According to PBEsol, a Hf atom occupying a Cd lattice site (Hf_Cd) in rhombohedral CdCN₂ (No. 166) (1/8 substitution) has a substitutional energy of -1.49 eV.
According to HSE06, a (100)-oriented tetragonal Ru₂TaGe surface (No. 139) (4.1 Å thin film) has a calculated bandgap energy of 0.00 eV.
At the PBEsol level, a (010)-oriented monoclinic Ca₅SrO₆ surface (No. 12) (5.1 Å thin film) shows an electron affinity (EA) of 1.94 eV.
According to PBEsol, a (112̄0)-oriented trigonal ZrHfCSb surface (No. 164) (8.5 Å thin film) has a surface energy of 1.93 J/m².
According to LDA, a (100) film of AgCu7 (about 7 Å thick, with Rh for the outermost Ag) has a D(E) averaged from about 0.2 eV below to about 0.2 eV above EF of 0.377 states/eV per atom.
According to PBEsol, tetragonal Pt₉YMg₂ (No. 123) has a D(E) averaged from about 0.4 eV below to about 0.4 eV above EF of 0.753 states/eV per atom.
At the r²SCAN level, a (101̄0)-oriented rhombohedral AgAu₂RhSc₄ surface (No. 166) (4.1 Å thin film) (remark: doubtful) shows a D(E) averaged from about 0.2 eV below to about 0.2 eV above EF of 1.090 states/eV per atom.
At the r²SCAN level, orthorhombic TaGaO₄ (No. 30) shows an atomic volume of 10.6 Å^3/atom.